DFT results

At the HSE06 level, a near-interface Si dangling bond with three N back-bonds at Si3N4 on both polar faces of GaN (5.1 Å into the amorphous Si3N4 from interface 2, the N face, (000-1), of GaN against Si3N4, total charge +1, reaction: Si-H + H on an anion → bare Si + H2) (remark: one path at one site in one model; the H2 is bound to the site; not checked against measurements) shows an energy of the initial configuration referenced to the lone neutral dangling bond, a free H2 molecule and a hole at the GaN VBM of -3.90 eV, a saddle-point energy referenced to the lone neutral dangling bond, a free H2 molecule and a hole at the GaN VBM of -1.79 eV and a FS energy vs. bare neutral DB, H2(g) and a hole at the GaN VB edge of -1.87 eV.